Simulation summary

According to SevenNet-0 (machine-learned potential), a 2D sheet of ScSbSeTe2 (+1% equibiaxial in-plane strain) has a lowest Γ-point phonon frequency excluding acoustic modes (imaginary reported as negative) of 35.84 cm-1. At the revPBE level, LuIn3 (space group Pm-3m, no. 221) shows a lowest Γ-point phonon frequency excluding acoustic modes (imaginary reported as negative) of 79.87 cm-1. At the SevenNet-0 (machine-learned potential) level, La2GeSiO7 (space group Cm, no. 8) shows a lowest Γ-point phonon frequency excluding acoustic modes (imaginary reported as negative) of 59.47 cm-1. At the DFT (PBEsol) level, a sheet of Bi2Te2Se shows a lowest Γ-point phonon frequency excluding acoustic modes (imaginary reported as negative) of 38.07 cm-1.